Simulation summary

Compound; Space group; System; Theory; Remark; Result
GaN; -; W(Ga), net magnetization 0 μB (q = +3), 1 μB (q = +2); DFT-r2SCAN; such values missed their lab check; FWHM at 0 K of the luminescence from electron capture by a centre of charge +3 0.41 eV
Si; -; O(i)–V(Si), net magnetization 0 μB (q = 0), 1 μB (q = -1); DFT-r2SCAN; such values missed their lab check; full width at half maximum of the emission band at 0 K for hole capture at charge -1 0.10 eV
HfO2; Pca21; Ti(Hf), net magnetization 0 μB (q = 0), 1 μB (q = -1); DD-r2SCAN; such values missed their lab check; "FWHM at 0 K of the luminescence from electron capture by a centre of charge 0 0.59 eV; full width at half maximum of the emission band at 0 K for hole capture at charge -1 0.55 eV"
β-Si3N4; -; Au(i), net magnetization 1 μB (q = 0), 0 μB (q = -1); DD-r2SCAN; such values missed their lab check; "FWHM at 0 K of the luminescence from electron capture by a centre of charge 0 0.61 eV; full width at half maximum of the emission band at 0 K for hole capture at charge -1 0.60 eV"
4H-SiC; -; V(Si)–P(C), C on h and Si on k, m = 1 μB at charge -2, m = 0 μB at charge -3, q = -3 in a metastable configuration; DFT-r2SCAN; "the same atoms are lower as another defect; such values missed their lab check"; full width at half maximum of the emission band at 0 K for hole capture at charge -3 0.32 eV